First-principles data

## Cu (Fm-3m), Mn-F pair (Mn on Cu's site and F on Cu's site), 108-site supercell, 4.00 Å apart, on lattice sites 3.57 Å apart, sharing no host neighbours
DFT-r2SCAN results
shortest F-Cu distance: 2.22 Å
displacement of F off the lattice site: 0.44 Å